* monoclinic HfO2 in P21/c, Y on Hf's site next to interstitial Li, charge +1, spin 1/2, about C1 symmetry, nucleus: O with 3 Hf at 2.04 to 2.18 Å, 2.65 Å from the atom with the most spin: DD-PBE0 on HSE06 geometries (remark: a lower, rearranged state exists) ¹⁷O isotropic hyperfine coupling constant -14.2 MHz, ¹⁷O anisotropic HFCC A_aniso (A∥ = A_iso + 2A_aniso) -17.2 MHz, quadrupolar coupling constant χ of oxygen-17 -1.79 MHz, atomic spin population (Voronoi partitioning) 0.100 electrons